compound & space group & system & theory & remark & electron effective mass [m0] \\
\hline
Ga$_5$BP$_6$ & Cm & - & PBEsol & - & 0.31 \\
AgLi$_3$H$_8$N$_4$ & I$\bar{4}$ & +1.5% (001) biaxial strain & revPBE & - & 0.53 \\
Ga$_8$SnGeO$_{16}$ & P$\bar{1}$ & - & r²SCAN & - & 0.27 \\
3R-MoTe$_2$ & R3m & - & optB88-vdW & doubtful & 0.87 \\
Si2P2O & Cmc21 & -2% biaxial strain in the (001) plane & TPSS & - & 0.44 \\
CsPbClBr$_2$ & P4/mmm & uniaxial strain ∥ [100]: -3% & LDA & - & 0.16 \\
α-BeCl2 & Ibam & -2% biaxial strain in the (100) plane & LDA & - & 0.37 \\
MgCdZn$_2$O$_4$ & P3m1 & - & PBE & - & 0.17 \\